Calculated properties

crystal; symmetry; functional; electron band mass [m_0]
RbAgGa2Cl8; P-3, no. 147; r2SCAN+rVV10; 0.48
Al5P3S3; Pmm2; r²SCAN; 0.42
KSeH; R3m, no. 160; r2SCAN+rVV10; 0.35
LiInSnF6; P-31c, no. 163; r²SCAN; 0.65
LiHf(CO3)(PO4); Pmn2_1, no. 31; r²SCAN; 6.60
MgSb2H4F16; P-1, no. 2; r2SCAN+rVV10; 0.93
Rb2K3IO6; C2/m; r²SCAN; 0.51
Na6Po2O; P-3m1; r²SCAN; 0.17
Ga7Te10; R32, no. 155; r2SCAN+rVV10; 1.10
Ag2RhF5; Cmcm, no. 63; r²SCAN; 0.77
Cs3K2P4; C2/m; r2SCAN+rVV10; 0.97
NaHoGeO4; Pnma; r²SCAN; 0.44